[HSE] Sc₃BiSb₄Se₄Te₈, 2D sheet (remark: doubtful): ionization energy = 5.67 eV
[r²SCAN] KAgBr2 (space group P-3m1), (10-10) surface, 7.3 Å film: ionization energy = 5.67 eV
[PBE0@PBE] β-gallium oxide (space group C2/m, no. 12), (110) slab, d_slab = 9.0 Å (remark: doubtful: the cells may differ in a second way, such as a distortion that only some of them made, so their differences needn't come from the stated change): ionization energy = 8.60 eV
[PBE+D3] AlB3N4, sheet: ionization energy = 5.71 eV
[HSE] InBi, (110) film, about 10 Å thick, with P for the outermost Bi: ionization energy = 4.96 eV
[GGA-PBE] aluminum nitride, (101̄0) slab, d_slab = 10.8 Å: ionization energy = 5.63 eV; vs experimental value: AlN (P63mc): ionisation energy 9.5 eV (air-exposed epitaxial film, unchanged after sputter and anneal, synchrotron ARUPS)
[HSE06@PBE] Li2AgSb (space group Cmcm), (100) surface, 8.1 Å film: ionization energy = 3.71 eV
[GGA-PBE] ordered Ga₀.₅Al₀.₅P (space group P3m1, no. 156), (112̄0) slab, d_slab = 5.8 Å: ionization energy = 5.72 eV
[HSE06@PBE] zinc-blende tin carbide (space group F4̄3m, no. 216), (110) slab, slab thickness 10.8 Å, H-passivated: ionization energy = 4.89 eV
[LDA] ordered Hf₀.₈Zr₀.₂Se₂ (space group C2/m, no. 12), 2D sheet, 2-layer: ionization energy = 5.74 eV
[vdW-DF-cx] HfSiC₂, slab cut parallel to the (112̄0) plane, thickness ≈ 10 Å, indices referred to the ordered cell, Ti substituted for the outermost Hf: ionization energy = 3.85 eV
[r²SCAN] alumina (space group P3₁21, no. 152), (0001) slab, d_slab = 5.5 Å: ionization energy = 7.18 eV
[LDA] SnSi₅ (space group Imm2, no. 44), (010) slab, slab thickness 11.9 Å, H-passivated: ionization energy = 4.40 eV
[r²SCAN] Na3Bi (space group Fm-3m), (110) surface, 16.1 Å film: ionization energy = 3.37 eV
[GGA-PBEsol] monoclinic aluminum niobate (space group C2/m, no. 12), (100) slab, d_slab = 17.4 Å: ionization energy = 7.69 eV
[GGA-PBE] Ba₂CaMoO₆ (space group Fm3̄m, no. 225), (110) slab, d_slab = 9.0 Å: ionization energy = 5.16 eV